Simulation summary

Crystal, Space group, Case, Method, Remark, Result
MoV11, Immm, "(001)-oriented surface, 6.3 Å film", DFT-PBEsol, -, work function Φ 4.90 eV
InNi4Pd, F-43m, "indium-site tin (SnIn), 1 in 4", r2SCAN+rVV10, -, density of states within about 0.4 eV of the Fermi energy 1.021 states/eV per atom
F6InMoZn, P312, "(11-20)-oriented surface, 11.0 Å film", HSE12s, -, IP 6.33 eV
In4Ga3Sb7, Imm2, "neutral Ga vacancy (site 3 of 3), 28-atom cell, from the pure elements", DFT-r2SCAN, -, E_form 2.52 eV
HfTi3Bi2P2, P3m1, -, DFT-PBEsol, -, theoretical VBM–CBM gap 0.00 eV
Cd3SSeTe, P63mc, "(10-10)-oriented surface, 3.8 Å film", PET-OMAD-S (machine-learned potential), -, surface energy per unit area 0.24 J m⁻²
Co2MgO8V2, C2/m, "vanadium-site germanium (Ge_V), 1 in 4", r2SCAN+rVV10, doubtful: it includes the strain energy of another functional's geometry, substitution energy 3.48 eV
AuCuPt4, P4/mmm, "(110)-oriented surface, 9.8 Å film", DFT-HSE06, -, density of states within about 0.2 eV of the Fermi energy 0.659 states/eV per atom
Hf2Te6Ti, P-3m1, "neutral tellurium vacancy (VTe) (site 1 of 3), 36-atom cell", r2SCAN+D3(BJ), -, average displacement of first-nearest-neighbor atoms away from the defect site -0.007 Å; maximum atomic displacement in the host lattice 0.043 Å
Ba2SrTaO6, C2/m, "(010) surface, 9.1 Å film", DFT-HSE06, doubtful: it includes the strain energy of another functional's geometry, surface energy per unit area 0.93 J m⁻²
MgO7Zn6, I-4m2, "zinc-site iron (FeZn) (site 3 of 3), 16.7% Fe", DFT-HSE06, "doubtful: the moment doesn't fit the electron count, so bands are partly filled on this k-mesh", theoretical maximum gap around the Fermi energy 0.426 eV; theoretical ε(lowest unoccupied) − ε(highest occupied) 0.000 eV; net spin magnetic moment per cell 4.169 μ_B; maximum local spin moment 3.783 μ_B
Sc4Ga3Si, Pmm2, -, DFT-PBEsol, -, density of states within about 0.4 eV of the Fermi energy 0.734 states/eV per atom
Al5As2PSb2, Cm, -, PET-MAD-S 1.6 (machine-learned potential), -, formation enthalpy -0.46 eV atom⁻¹
Pt2Au2Cu3, P-1, -, DFT (LDA), -, density of states within about 0.4 eV of the Fermi energy 0.452 states/eV per atom
Ag4Mn3Te8, R-3m, -, DFT-r2SCAN, -, lattice parameter a 8.175 Å; lattice parameter c 21.06 Å
Au3InSb2, I4/mmm, "(100) surface, 7.9 Å film", BEEF-vdW, -, work function Φ 4.81 eV
Ta5WCN5, Pm, "neutral Ta vacancy (site 5 of 5), 24-atom cell", r2SCAN+SOC, -, density of states within about 0.4 eV of the Fermi energy 0.236 states/eV per atom
CGe11, C2, "germanium-site aluminum (AlGe) (site 6 of 6), 1 in 22", PET-OMat-S (machine-learned potential), -, substitution energy -0.41 eV
CoCu2, I4/mmm, "Fe substituting for Cu, 10% Fe", DFT-PBEsol, -, density of states within about 0.4 eV of the Fermi energy 0.857 states/eV per atom; spin polarization near EF -59.77 %; net spin magnetic moment per cell 10.4 μ_B; maximum local spin moment 2.537 μ_B
AlFe6GaNi8, Cmmm, -, DFT-HSE06, -, density of states within about 0.4 eV of the Fermi energy 0.390 states/eV per atom; spin polarization near EF -41.37 %; maximum local spin moment 3.222 μ_B
WAu, Pm-3m, "(110) surface, 4.5 Å film", optB88-vdW, -, density of states within about 0.2 eV of the Fermi energy 1.601 states/eV per atom
Mo2SSe2Te, R3m, "neutral tellurium vacancy (VTe), 24-atom cell", r2SCAN+rVV10, -, average displacement of first-nearest-neighbor atoms away from the defect site -0.077 Å; maximum atomic displacement in the host lattice 0.099 Å
potassium dichloroiodate (KICl2), R-3m, "iodine-site bromine (BrI), 1 in 7", r2SCAN+D3(BJ)-ATM, -, substitution energy 0.32 eV
Ag2NaS6Tl3, C2/m, -, r2SCAN-L, doubtful: so small a gap may close between the k-points, theoretical VBM–CBM gap 0.04 eV
Br6GeMn2, C2/m, -, DFT-HSE06, doubtful: it includes the strain energy of another functional's geometry, formation enthalpy -1.11 eV atom⁻¹
Si4Y3Zn2, C2/m, "(010)-oriented surface, 8.1 Å film", optB88-vdW, -, work function Φ 4.32 eV
CaAg4Zn2, I4/mmm, "(101) surface, 12.5 Å film", r2SCAN+rVV10, -, surface energy per unit area 1.22 J m⁻²
Cu3Ti5, P4/mmm, "titanium-site magnesium (MgTi) (site 2 of 3), 1 in 20", DFT-r2SCAN, -, density of states within about 0.4 eV of the Fermi energy 0.944 states/eV per atom
AgLa2Sr, P4mm, -, DFT-HSE06, -, theoretical VBM–CBM gap 0.00 eV
AuRu2Sc3, P4/mmm, "neutral antisite gold on the ruthenium sublattice (AuRu), 24-atom cell, from the pure elements", DFT-HSE06, doubtful: it includes the strain energy of another functional's geometry, E_form 0.16 eV
lithium sodium carbonate (NaLiCO3), P-62m, "oxygen-site chlorine (ClO) (5-fold site), 1 in 18", DFT-HSE06, -, d_avg (doped site to nearest atom) 2.228 Å; atomic volume change ΔΩ/Ω0 7.425 %
Br6CdV2, C2/m, "nanosheet, 1 layer", r2SCAN+D3(BJ), not the ground state, cleaving energy 0.22 J m⁻²